Calculated properties

MgYPd2 in P4/mmm, neutral Y vacancy, 32-atom cell, from the pure elements / PET-MAD-S 1.6 (machine-learned potential) / defect formation energy: 2.24 eV
Si2Se, neutral Si vacancy defect (next to 4 Si) in a sheet, 24-atom host supercell / PBEsol (remark: doubtful) / VBM depth below vacuum: 4.97 eV
Hf2TaNb3W2Si4 in Pm / PBEsol / average DOS within approximately ±0.4 eV of the Fermi level: 0.647 states/eV per atom / GH: 109.1 GPa / aggregate Young's modulus Y (VRH): 278.7 GPa / highest Γ-point phonon frequency of the simulation cell: 424.6 cm^-1 / mixing energy relative to HfTa2WSi2 and HfNb2WSi2 in the Fmm2 structure: -0.700 meV per atom / ν (Hill average): 0.278
Ca2FeWO6 in R3, Ta substituting for W, substitution level 1/4 / HSE06 / average DOS within approximately ±0.4 eV of the Fermi level: 0.004 states/eV per atom / total spin magnetic moment of the cell: 17 μ_B / largest atomic spin magnetic moment: 4.098 μ_B
Sc2TiO5 in Cmc21, Mn substituting for Sc (site 1 of 2), substitution level 1/12 / r2SCAN+rVV10 / substitutional energy: 4.78 eV
MnCo2Al in Fm-3m / PBEsol+DMFT / max. long-lived d moment (PM state): 3.189 μ_B / largest instantaneous d-shell moment m_inst: 3.423 μ_B
Sr2PdPt3Sb4 in P-4m2, neutral Pd-on-Sb antisite defect (site 3 of 3), 30-atom host supercell, chemical potentials taken from the elemental phases / PBEsol / defect formation energy: 1.88 eV
Rh5Zn4Si in P4/mmm, (110) surface, 6.2 Å film / EV93 / electron work function: 4.24 eV
(10-10) Ti6In2O surface in P-3m1, 20.3 Å thick / r2SCAN / average nearest-neighbour interatomic distance: 2.285 angstrom / film thickness measured between the outermost atomic centers: 18.93 angstrom / minimum nearest-neighbour distance: 2.034 angstrom
Hf2CrB6 in P6/mmm / HSE06 / theoretical band gap: 0.00 eV
AgCd2AlSe4 in I-42m / PET-MAD-S 1.6 (machine-learned potential) / C44: 23.16 GPa / ν (Hill average): 0.355 / longitudinal wave velocity of the polycrystalline aggregate: 3.728 km/s / S-wave velocity of the polycrystalline material: 1.769 km/s / Debye temperature from elastic constants: 198.4 K
GeSe2 in I-42d, neutral Se-on-Ge antisite defect, 30-atom host supercell / GW (G₀W₀@PBEsol) / theoretical largest gap near EF: 1.713 eV / theoretical energy gap between occupied and unoccupied states: 1.713 eV [measured: undoped GeSe2 (amorphous, glass): optical gap = 2.24 eV (approximate)]
Hg3Zn3Se2S2Te2 in Cm / PET-OMat-S (machine-learned potential) / mean atomic volume: 27.8 Å3/atom
2H-SnS2 in P-3m1, Li substituting for Sn, substitution level 1/9 / rVV10 (remark: doubtful) / substitutional energy: 1.65 eV
SnSi3O8 in C2, neutral O vacancy (site 1 of 4), 24-atom cell, from the pure elements / r2SCAN (remark: doubtful) / defect formation energy: 5.41 eV
YLu3S4Te2 in C2 / r2SCAN / average electron effective mass: 0.37 m0